r2SCAN predicts that MgZn2-type ZrTc2 has an interband part of Im ε(ω) at a photon energy of 0.5 eV of 83, an interband part of Im ε(ω) at a photon energy of 0.75 eV of 74, an interband part of Im ε(ω) at a photon energy of 1 eV of 62, an interband part of Im ε(ω) at a photon energy of 1.25 eV of 49, an interband part of Im ε(ω) at a photon energy of 1.5 eV of 48 and an interband part of Im ε(ω) at a photon energy of 2 eV of 34.